Compound & Space group & Case & Method & Remark & Result \\
\hline
Ti4Ru5Ga & P4/mmm & (110) surface, 8.6 Å film & HSE06 & - & density of states within about 0.2 eV of the Fermi level 0.462 states/eV per atom \\
Cu$_3$ZnAl$_2$ & #74 & (001) face, 18.8 Å thick & r2SCAN & - & density of states within about 0.2 eV of the Fermi level 0.207 states/eV per atom \\
TiMoTaC$_3$ & #12 & (010) face, 13.9 Å thick & MS-PBEl & - & density of states within about 0.2 eV of the Fermi level 0.479 states/eV per atom \\
SrPtGa & #187 & - & MGGAC & - & density of states within about 0.2 eV of the Fermi level 0.594 states/eV per atom; mean Fermi velocity 6.137 10⁵ m/s \\
niobium(IV) fluoride (NbF$_4$) & #139 & - & rVV10 & doubtful: the average over energy may be far from the value at the Fermi level itself, and can even change the other way & density of states within about 0.2 eV of the Fermi level 0.662 states/eV per atom \\
Hf$_2$MoRu & #123 & (110) face, 9.1 Å thick & r2SCAN+SOC & - & density of states within about 0.2 eV of the Fermi level 1.109 states/eV per atom \\
Hf$_2$PSe$_2$ & #166 & atomically thin sheet, 2-layer & r2SCAN+D3(BJ) & - & density of states within about 0.2 eV of the Fermi level 0.296 states/eV per atom \\
In$_3$AlN$_3$P & #156 & - & MS-PBEl & - & density of states within about 0.2 eV of the Fermi level 0.094 states/eV per atom \\
TiV$_2$Mn & #71 & - & HSE12s & - & density of states within about 0.2 eV of the Fermi level 0.688 states/eV per atom; mean Fermi velocity 3.777 10⁵ m/s \\
MgZr2 & - & (10-11) film, about 14 Å thick, with Cd for the outermost Mg & TM & - & density of states within about 0.2 eV of the Fermi level 0.909 states/eV per atom \\
SrZnGa & #194 & (11-20) face, 9.1 Å thick & PBEsol & doubtful & density of states within about 0.2 eV of the Fermi level 0.836 states/eV per atom \\
MgNiO$_3$ & #62 & (100) face, 7.7 Å thick & AM05 & - & density of states within about 0.2 eV of the Fermi level 0.555 states/eV per atom \\
NbCuSe$_2$ & #186 & (11-20) face, 5.3 Å thick & r2SCAN & - & density of states within about 0.2 eV of the Fermi level 0.430 states/eV per atom \\
CaRh2Si2 & I4/mmm & (100) surface, 4.0 Å film & rVV10 & doubtful & density of states within about 0.2 eV of the Fermi level 0.618 states/eV per atom \\
BaMg$_2$AgGa & #107 & (100) face, 7.0 Å thick & PBEsol & doubtful & density of states within about 0.2 eV of the Fermi level 0.839 states/eV per atom \\
ZrCoBC & P4/nmm & (100) surface, 5.0 Å film & r2SCAN & - & density of states within about 0.2 eV of the Fermi level 0.629 states/eV per atom \\